Calculated properties

r²SCAN predicts that CaLa5In4 (P4/mmm) has a shortest La–In distance of 3.38 angstrom and a shortest Ca–La distance of 3.80 angstrom.